Calculated properties

Q: What does ωB97M-V//ωB97X-D3(BJ) give for the reaction PO2Br(g) + e⁻ → POBr(g) + O⁻(g) (remark: not checked against measurements)?
A: The 0 K thermochemical limit for the reaction is 3.35 eV.

Q: What does PBEsol (partly with r2SCAN force constants) + T-matrix and Boltzmann transport give for Se incorporated on the N sublattice in w-AlN (+1 charge state, 1 × 10²⁰ defects per cm³, excluding phonon scattering by free carriers) (remark: the same calculation in r2SCAN missed its lab check on dopants that give free carriers)?
A: The average mass-only phonon-defect scattering rate at 2 THz is 0.96 ns⁻¹, the average mass-only phonon-defect scattering rate at 3 THz is 6.9 ns⁻¹, the average mass-only phonon-defect scattering rate at 4 THz is 40 ns⁻¹, the average mass-only phonon-defect scattering rate at 6 THz is 160 ns⁻¹, the average mass-only phonon-defect scattering rate at 8 THz is 61 ns⁻¹ and the average mass-only phonon-defect scattering rate at 12 THz is 100 ns⁻¹.

Q: What does r²SCAN give for O_i defect in amorphous In-Ga-Zn oxide, cation ratio In:Ga:Zn = 1:1:2 (at a site where it rests at charge 0 as a peroxide ion, with O bonded to Ga at 2.13 Å, Zn at 2.16 Å, In at 2.22 Å, and O bonded to Ga at 1.91 Å, Zn at 2.10 Å, Zn at 2.11 Å, Fermi level at the conduction band minimum, against ½O2) (remark: a learned potential made the glass; not checked against measurements, and a related check on crystals missed; one site in one model)?
A: The formation energy in charge state 0 is 0.93 eV.

Q: What does rev-vdW-DF2 give for the band of the symmetric C-H stretch of CH3 bonded to In (2 modes per cell) at the reacting site after the step O-H* + InMe3 → O-InMe2* + CH4 on α-cristobalite SiO2(101) with 4.9 single silanols per nm² (1.6 nm² cell) (remark: such values missed their lab check in r2SCAN+rVV10; the product may have lower forms)?
A: The intensity-weighted band center in the harmonic approximation is 2962 cm^-1.

Q: What does PBEsol + non-self-consistent spin-orbit coupling on rescaled r2SCAN geometries give for an unsupported 2.24-nm-thick nanosheet with (110) faces, made of W [Im-3m] (10-atomic-layer film with current flowing along [1-1-1] at 300 K) (remark: not checked against measurements)?
A: The ballistic conductance per unit width at E − E_F = -0.2 eV is 26.6 G₀/nm, the ballistic conductance per unit width at E − E_F = -0.1 eV is 26.8 G₀/nm, the ballistic conductance per unit width at E − E_F = +0.1 eV is 29.2 G₀/nm and the ballistic conductance per unit width at E − E_F = +0.2 eV is 31.4 G₀/nm.

Q: What does r2SCAN+rVV10 give for a free-standing (001) slab of polar orthorhombic (Pca21) ZrO2 with 8 cation layers (polar c axis, 1 O²⁻ moved from the negative face to the positive face per 1×2 surface supercell of 53 Å²) (remark: not checked against measurements)?
A: The expansion (+) or contraction (−) of the 7–8 cation layer spacing relative to bulk (numbering starts at the face the polarization points toward) is 1.0 %.

Q: What does r2SCAN+rVV10 give for the etch step (*N)2(*NH)Si(NH2) + HF(g) + HF(g) → (*N)2SiF(NH2)···*NH2 + HF(g) (HF adding across the Si-N back bond (to *NH), with a second HF as the proton's relay) on amorphous Si3N4 with 4.3 NH2 and 4.3 NH per nm² (at the Si that starts bonded to N at 1.71, N at 1.71, N at 1.81 and N at 1.85 Å, 1.16 nm² cell) (remark: one patch of a glass that a learned potential made; one site of one small amorphous model; the surface is metastable, as it has a lower form)?
A: The highest occupied level of the slab relative to the vacuum level before reaction is -4.52 eV and the vacuum-referenced lowest unoccupied eigenvalue of the slab prior to the step is -0.78 eV.

Task: estimate the ωB97M-V/C-PCM//B3LYP-D4 result for aqueous Ge-Si scission with the HF/H3O⁺ pair as the etchant (GeH2(SiH3)-SiH3 cluster for SiGe) (3 more waters included explicitly, 1 mol dm⁻³ etchant with its components already associated, proceeds directly with no adduct) (remark: this method missed its lab check).
Answer: Gibbs energy change ΔG for forming the prereaction complex from the separated reactants at 25 °C 45.1 kJ/mol, ΔG_TS1 vs. isolated reactants (Ge-F forms, Ge-Si breaks, H transfer, 25 °C) 267.0 kJ/mol, Gibbs energy with respect to the infinitely separated reactants of the intermediate with the bond cleaved and a new group attached to the centre at 25 °C 260.8 kJ/mol, Gibbs free energy of the second transition state (H transfer) relative to the separated reactants at 25 °C 263.9 kJ/mol and relative free energy of the product complex (PC) at 25 °C, with the sum of the isolated reactants set to zero 20.6 kJ/mol

Q: What does ωB97M-V//ωB97X-D3(BJ) give for the gas-phase oxidative addition Pt(CH3)2(cod) + HCl → PtH(CH3)2(cod)Cl (cod: 1,5-cyclooctadiene) (remark: this method missed its lab check on activation energies)?
A: The ΔH‡(298 K) relative to separated reactants on the singlet surface is 100.9 kJ/mol.

Q: What does r²SCAN give for an O atom (bonded to 1 In, 1 Ga and 1 Zn; 2.95 Å from the defect) at interstitial H (charge -1; as H on metal; nearest metals Zn at 1.6 Å, In at 2.0 Å, Zn at 2.8 Å, Zn at 3.5 Å and Zn at 3.6 Å) in amorphous In-Ga-Zn oxide (In:Ga:Zn = 2:1:2) (remark: not checked against measurements; a learned potential made the glass; usually not the lowest form at this charge; without the cell's charged background, about 0.2 eV higher per unit of positive charge; with the core hole its sign may differ)?
A: The O 1s binding energy shift in the initial-state approximation, relative to the O mean in the pristine film is -0.13 eV and the O 1s binding energy shift without final-state effects, relative to the same atom in the absence of the defect is -0.09 eV.

Q: What does B2GP-PLYP-D3(BJ)//ωB97X-D3(BJ) give for electron-impact ion-pair formation from gas-phase RhOCl2 giving RhOCl⁺ and Cl⁻ (remark: not checked against measurements; a ground state's spin is unsure; spin-contaminated)?
A: The 0 K thermochemical limit for the reaction is 9.67 eV.

Q: What does RPA@PBEsol//r2SCAN+rVV10 give for AlMe3 adsorbed on Si(100)-(2×1), with one Br on each dimer atom (coverage 0.85 per nm², intact) (remark: not checked against measurements; counts from the monomer, though the vapour can be largely dimers; at best metastable, as a reacted form is lower in r2SCAN+rVV10)?
A: The adsorption energy, negative when adsorption is favourable is -0.31 eV.

Task: estimate the r2SCAN+rVV10 result for a free-standing (0001) film of 4 cation layers cut from hexagonal (P-3m1) La2O3 (Miller indices referred to a 3.9 × 3.9 × 6.1 Å cell, 2×2 surface cell, 3 H2O adsorbed per 53 Å² cell on each surface) (remark: not checked against measurements; the film left that phase as it relaxed, and what it became depends on the search; the phase may yet survive in DFT).
Answer: slab energy in excess of the bulk crystal and free H2O at 0 K, divided by the total area of both surfaces -0.439 J/m^2 and energy relative to the bulk hexagonal (P-3m1) phase and free H2O at 0 K -182.8 meV per cation

Q: What does r2SCAN with a full core hole give for an O atom (neighbours Ga at 1.86 Å (which has 3 O), Ga at 1.94 Å (5 O), In at 2.07 Å (7 O); 3.32 Å from the defect) at an O vacancy (charge 0; the missing O was bonded to 1 In and 2 Ga; nearest metals Ga at 1.6 Å, In at 1.6 Å, Ga at 2.7 Å, Ga at 3.0 Å and In at 3.2 Å) in amorphous oxide of In and Ga in the atomic ratio 1:1 (broadening width 1 eV, energies corrected to reproduce the experimental peak in ZnO) (remark: such values missed their lab check; a learned potential made the glass)?
A: The O K-edge absorption onset at a cross section of 0.25 Mb is 531.99 eV, the absorption-weighted mean photon energy ⟨E⟩ at the O K edge from 528 to 548 eV is 539.03 eV, the O K-edge XANES peak energy (peak 1 of 3) is 533.1 eV, the O K-edge absorption peak energy (2nd of 3 peaks) is 536.7 eV and the hν at O K-edge XAS peak 3 of 3 is 539.8 eV.

Q: What does RPBE//r2SCAN+rVV10 give for a neutral S atom on C's site in 4H-SiC(0001):H (slab model with a 0.98 nm² lateral cell) (remark: r2SCAN+rVV10 missed its lab check)?
A: The subsurface segregation energy from layer 6 to layer 2, negative if favored is -0.58 eV and the energy of the atom in the fourth layer relative to the sixth layer is -0.14 eV.

Task: estimate the r²SCAN result for the oxygen impurity at a Σ13 (510)/[001] symmetric tilt grain boundary in face-centered cubic copper (segregant areal density 1.02 nm^-2) (remark: this method missed its lab check).
Answer: segregation energy at the most stable site, relative to the most stable site in bulk Cu (negative = bound) -1.34 eV